DFT results

When cadmium substituting for gallium next to oxygen substituting for phosphorus in cubic gallium phosphide (in its lowest form at each charge) is calculated with r2SCAN (remark: not checked against measurements), the lowest principal value of the force dipole tensor at defect charge q = -2, Fermi level at the top of the valence band (positive when it dilates the crystal) is -8.1 eV, the intermediate principal double-force moment of the defect (elastic dipole, positive = expansive), charge -2, Fermi level at the top of the valence band is -5.5 eV and the largest principal value of the elastic dipole tensor in charge state -2 with the Fermi level at the VBM (positive for lattice expansion) is 5.7 eV.
We ran DD-r2SCAN on phosphorus substituting for silicon next to scandium substituting for silicon in 4H-silicon carbide [No. 186] (in its lowest form at each charge) (remark: not checked against measurements) and found that its lowest principal elastic dipole moment at charge 0 (positive sign: defect expands the lattice) is 5.0 eV, its intermediate principal elastic dipole component, charge 0 (sign convention: positive = expansive) is 11.0 eV and its highest principal component of the elastic dipole tensor, P_max (charge state 0, positive for expansion of the host) is 14.8 eV.
We ran HSE06 on titanium substituting for hafnium next to lithium in an interstitial position in m-hafnium oxide (in its lowest form at each charge) (remark: not checked against measurements) and found that its lowest principal value of the force dipole tensor at defect charge q = +1, Fermi level at the top of the valence band (positive when it dilates the crystal) is -10.6 eV, its intermediate principal double-force moment of the defect (elastic dipole, positive = expansive), charge +1, Fermi level at the top of the valence band is 1.1 eV and its largest principal value of the elastic dipole tensor in charge state +1 with the Fermi level at the VBM (positive for lattice expansion) is 1.3 eV.
When phosphorus substituting for silicon next to titanium substituting for hafnium in zircon-type hafnium silicate (in its lowest form at each charge) is calculated with r2SCAN (remark: the supercell may bias an open shell's anisotropy; not checked against measurements), the lowest principal value of the force dipole tensor at defect charge q = -1, Fermi level at the top of the valence band (positive when it dilates the crystal) is 2.4 eV, the intermediate principal double-force moment of the defect (elastic dipole, positive = expansive), charge -1, Fermi level at the top of the valence band is 3.4 eV and the largest principal value of the elastic dipole tensor in charge state -1 with the Fermi level at the VBM (positive for lattice expansion) is 5.8 eV.
We ran r2SCAN on Ge on Al's site next to interstitial O in α-Al2O3 [R-3c] (in its lowest form at each charge) (remark: not checked against measurements) and found that its lowest principal value of the force dipole tensor at defect charge q = -3, Fermi level at the top of the valence band (positive when it dilates the crystal) is 17.9 eV, its intermediate principal double-force moment of the defect (elastic dipole, positive = expansive), charge -3, Fermi level at the top of the valence band is 49.7 eV and its largest principal value of the elastic dipole tensor in charge state -3 with the Fermi level at the VBM (positive for lattice expansion) is 54.1 eV.
We ran HSE06 on carbon substituting for oxygen next to magnesium substituting for hafnium in ordered Hf0.5Zr0.5O2 [No. 7] (an ordered alloy, in its lowest form at each charge) (remark: not checked against measurements) and found that its lowest principal value of the force dipole tensor at defect charge q = +2, Fermi level at the top of the valence band (positive when it dilates the crystal) is -0.3 eV, its intermediate principal double-force moment of the defect (elastic dipole, positive = expansive), charge +2, Fermi level at the top of the valence band is 6.6 eV and its largest principal value of the elastic dipole tensor in charge state +2 with the Fermi level at the VBM (positive for lattice expansion) is 11.8 eV.